Within r²SCAN+U, BiFeO6Pt (P-31c, trigonal) is found to have an average Bader charge of Bi of 2.47 e, an average Bader charge of Fe of 1.96 e, an average Bader charge of Pt of 1.73 e and an average Bader charge of O of -1.03 e.
Within r2SCAN, NPdSr2Zn (P21/m, monoclinic) is found to have an average Bader charge of Sr of 1.40 e, an average Bader charge of Pd of -1.23 e, an average Bader charge of Zn of 0.20 e and an average Bader charge of N of -1.77 e.
Within r2SCAN, C2GaSV4 (P-6m2, hexagonal) is found to have an average Bader charge of V of 1.34 e, an average Bader charge of Ga of -0.62 e, an average Bader charge of C of -1.79 e and an average Bader charge of S of -1.15 e.
Within r2SCAN, Ag4Pd3Pt (Immm, orthorhombic) is found to have an average Bader charge of Pd of -0.09 e, an average Bader charge of Pt of -0.32 e and an average Bader charge of Ag of 0.15 e.
Hf3Sn2Zr2 (C2/m, monoclinic) was studied in r2SCAN, where its average Bader charge of Hf equals 0.41 e, its average Bader charge of Zr equals 0.79 e and its average Bader charge of Sn equals -1.40 e.
Ag3PSe4 (I-42m, tetragonal) was studied in r²SCAN+rVV10, where its average Bader charge of Ag equals 0.35 e, its average Bader charge of P equals 0.54 e and its average Bader charge of Se equals -0.39 e.
CuI3KLi (P21/m, monoclinic) was studied in r²SCAN+rVV10, where its average Bader charge of K equals 0.82 e, its average Bader charge of Li equals 0.91 e, its average Bader charge of Cu equals 0.34 e and its average Bader charge of I equals -0.69 e.
Cr2KO4 (P2/m, monoclinic) was studied in r²SCAN+U, where its average Bader charge of K equals 0.87 e, its average Bader charge of Cr equals 1.94 e and its average Bader charge of O equals -1.19 e.
Cd3F12Rb2Zn (R-3m, rhombohedral) was studied in r2SCAN, where its average Bader charge of Rb equals 0.94 e, its average Bader charge of Cd equals 1.59 e, its average Bader charge of Zn equals 1.71 e and its average Bader charge of F equals -0.70 e.
Within r2SCAN, Cu3In (Pmmn) is found to have an average Bader charge of Cu of -0.12 e and an average Bader charge of In of 0.37 e.
Within r2SCAN, Hf2Pd9Sb (P4/mmm) is found to have an average Bader charge of Hf of 1.85 e, an average Bader charge of Pd of -0.47 e and an average Bader charge of Sb of 0.51 e.
C2H5N4Cl (P21) was studied in r²SCAN+rVV10, where its average Bader charge of C equals 0.45 e, its average Bader charge of H equals 0.37 e, its average Bader charge of N equals -0.50 e and its average Bader charge of Cl equals -0.76 e.